Simulation summary

According to LAK on r²SCAN geometries, an In atom (bonded to 5 O and 1 H; to 6 O without the defect; 1.97 Å from the defect) at an O vacancy holding one H (charge +1; as H on metal; the missing O was bonded to 2 In and 2 Ga; nearest metals Ga at 1.8 Å, In at 2.1 Å, Ga at 2.3 Å, In at 2.5 Å and In at 3.6 Å) in amorphous InGaZnO4 (cooled at 270 K/ps) (remark: such values missed their lab check, which had only other elements; a learned potential made the glass) has a QCC C_Q for In-115 of 102 MHz. At the r²SCAN level, an In atom (bonded to 6 O at 2.11 to 2.40 Å) (the lower in coupling of 2 such) in amorphous In-Ga-Zn oxide (In:Ga:Zn = 5:1:3) (defect-free, quenched sample 1) (remark: such values missed their lab check, which had only other elements; a learned potential made the glass; the sign means little, as η is near 1) shows a QCC C_Q for In-115 of 46 MHz and a η<sub>Q</sub> of 0.98. At the r²SCAN level, an In atom (bonded to 6 O at 2.14 to 2.45 Å) in amorphous indium gallium zinc oxide with an atomic ratio of In:Ga:Zn = 4:2:3 (defect-free, quenched sample 4) (remark: such values missed their lab check, which had only other elements; a learned potential made the glass; the sign means little, as η is near 1) shows a QCC C_Q for In-115 of 229 MHz and a η<sub>Q</sub> of 0.91. At the HSE06 on r²SCAN geometries level, an In atom (bonded to 6 O at 2.06 to 2.54 Å) in amorphous indium gallium zinc oxide with an atomic ratio of In:Ga:Zn = 4:1:1 (defect-free, quenched sample 1) (remark: such values missed their lab check, which had only other elements; a learned potential made the glass) shows a QCC C_Q for In-115 of -215 MHz. According to r²SCAN, an In atom (bonded to 6 O; 3.40 Å from the defect) at an O vacancy holding two H (charge +2; as one H on metal and a hydroxyl; the missing O was bonded to 4 In; nearest metals In at 2.0 Å, In at 2.3 Å, In at 2.4 Å, In at 3.0 Å and In at 3.7 Å) in amorphous In2O3 (remark: such values missed their lab check, which had only other elements; a learned potential made the glass) has a QCC C_Q for In-115 of -271 MHz and a η<sub>Q</sub> of 0.28. At the LAK on r²SCAN geometries level, an In atom (bonded to 5 O; 3.09 Å from the defect) at interstitial H (charge +1; as a hydroxyl; nearest metals Zn at 2.4 Å, Zn at 2.4 Å, In at 2.5 Å, Zn at 2.8 Å and In at 2.9 Å) in amorphous In-Ga-Zn oxide (In:Ga:Zn = 5:1:6) (remark: such values missed their lab check, which had only other elements; a learned potential made the glass; the sign means little, as η is near 1) shows a QCC C_Q for In-115 of 137 MHz. At the LAK on r²SCAN geometries level, an In atom (bonded to 6 O; 3.21 Å from the defect) at interstitial H (charge -1; as H on metal; nearest metals In at 1.8 Å, In at 2.6 Å, In at 3.2 Å, In at 3.4 Å and Ga at 3.4 Å) in amorphous In-Ga-Zn oxide (In:Ga:Zn = 1:2:1) (remark: such values missed their lab check, which had only other elements; a learned potential made the glass; usually not the lowest form at this charge; the sign means little, as η is near 1) shows a QCC C_Q for In-115 of 184 MHz. At the r²SCAN level, an In atom (bonded to 6 O; 3.84 Å from the defect) at an O vacancy (charge 0; the missing O was bonded to 3 In and 1 Ga; nearest metals Ga at 1.8 Å, In at 2.0 Å, In at 2.4 Å, In at 2.5 Å and Ga at 3.5 Å) in amorphous In-Ga-Zn oxide (In:Ga:Zn = 2:1:2) (remark: such values missed their lab check, which had only other elements; a learned potential made the glass) shows a QCC C_Q for In-115 of -207 MHz and a η<sub>Q</sub> of 0.80. At the r²SCAN level, an In atom (bonded to 6 O at 2.05 to 2.55 Å) in amorphous indium gallium zinc oxide with an atomic ratio of In:Ga:Zn = 2:1:1 (defect-free, quenched sample 4) (remark: such values missed their lab check, which had only other elements; a learned potential made the glass; the sign means little, as η is near 1) shows a QCC C_Q for In-115 of 223 MHz and a η<sub>Q</sub> of 0.98. According to LAK on r²SCAN geometries, an In atom (bonded to 4 O; to 5 O without the defect; 2.77 Å from the defect) at interstitial H (charge -1; as H on metal; nearest metals In at 1.8 Å, In at 2.2 Å, Ga at 2.6 Å, In at 2.8 Å and In at 3.4 Å) in amorphous indium gallium zinc oxide with an atomic ratio of In:Ga:Zn = 3:1:1 (remark: such values missed their lab check, which had only other elements; a learned potential made the glass; usually not the lowest form at this charge; includes a lasting rearrangement of the glass) has a QCC C_Q for In-115 of 156 MHz. At the HSE06 on r²SCAN geometries level, an In atom (neighbours O at 2.05, 2.15, 2.21 and 2.50 Å; H at 1.78 Å; nearest metal Zn at 3.31 Å; 1.78 Å from the defect) at an O vacancy holding one H (charge +1; as H on metal; the missing O was bonded to 2 In and 1 Ga; nearest metals In at 2.0 Å, In at 2.4 Å, Ga at 2.4 Å, Ga at 3.2 Å and Zn at 3.5 Å) in amorphous indium gallium zinc oxide with an atomic ratio of In:Ga:Zn = 3:1:2 (remark: such values missed their lab check, which had only other elements; a learned potential made the glass; the sign means little, as η is near 1) shows a QCC C_Q for In-115 of -258 MHz and a η<sub>Q</sub> of 0.89. At the LAK on r²SCAN geometries level, an In atom (bonded to 5 O; 3.22 Å from the defect) at interstitial H (charge +1; as a hydroxyl; nearest metals Zn at 2.6 Å, In at 2.7 Å, Zn at 2.8 Å, In at 2.9 Å and In at 3.2 Å) in a-InZnO (In:Zn = 5:1) (remark: such values missed their lab check, which had only other elements; a learned potential made the glass) shows a QCC C_Q for In-115 of 354 MHz.